{"compound": "non-crystalline SiO2 with 4.1 surface OH groups per square nanometer", "system": "reaction [C6H4N3]* + MoCl5 → Cl* + [C6H4N3]MoCl4 at a full inhibitor layer of benzotriazole (bound by benzotriazole + OH* → C6H4N3* + H2O; 2.1 per nm²), less one molecule per cell,, 1.45 nm² cell, gas at 10 Pa", "method": "transition-state theory on rev-vdW-DF2//r2SCAN+rVV10", "remark": "not checked against measurements; from a constrained structure, not a true saddle; one patch of a glass that a learned potential made; the reference layer relaxed to a lower form; the slab has a lower form; with estimated vibrations", "log10 of the rate constant of the reaction from the adsorbed state in s⁻¹ (400 °C)": -0.4}
{"compound": "amorphous HfO2 with 6.7 OH per nm²", "system": "reaction O-H* + HfCl4 → O-HfCl3* + HCl at a full inhibitor layer of hexanethiol (bound by HexSH + OH* → C6H13S* + H2O; 4.2 per nm²), 1.19 nm² cell, gas at 10 Pa", "method": "transition-state theory on optB88-vdW//r2SCAN+rVV10", "remark": "not checked against measurements; from a constrained structure, not a true saddle; one patch of a glass that a learned potential made; the true top may be higher; with estimated vibrations", "log10 of the rate constant of the reaction from the adsorbed state in s⁻¹ (250 °C)": 2.6}
{"compound": "pristine Ru(0001)", "system": "reaction Ru(dmbd)(CO)3 → Ru(dmbd)(CO)3* (between the inhibitors; Ru(dmbd)(CO)3 = tricarbonyl(2,3-dimethylbutadiene)ruthenium) at a full inhibitor layer of acetylacetone (enol) (bound by Hacac → C5H7O2* + ½ H2; 2.5 per nm²), less one molecule per cell,, 1.57 nm² cell, gas at 10 Pa", "method": "transition-state theory on rev-vdW-DF2//r2SCAN+rVV10", "remark": "not checked against measurements; from a constrained structure, not a true saddle; the top may be a constrained point on the way into the layer; with estimated vibrations", "log10 of the rate constant of the reaction from the adsorbed state in s⁻¹ (250 °C)": 8.3}
{"compound": "non-crystalline Al2O3 with 7.2 surface OH groups per square nanometer", "system": "reaction [C2H5O]* + HfCl4 → Cl* + [C2H5O]HfCl3 at a full inhibitor layer of ethanol (bound by EtOH + OH* → C2H5O* + H2O; 5.4 per nm²), less one molecule per cell,, 1.11 nm² cell, gas at 10 Pa", "method": "transition-state theory on optB88-vdW//r2SCAN+rVV10", "remark": "not checked against measurements; from a constrained structure, not a true saddle; one patch of a glass that a learned potential made; the products lie above the transition state; the slab has a lower form; with estimated vibrations", "log10 of the rate constant of the reaction from the adsorbed state in s⁻¹ (250 °C)": 2.5}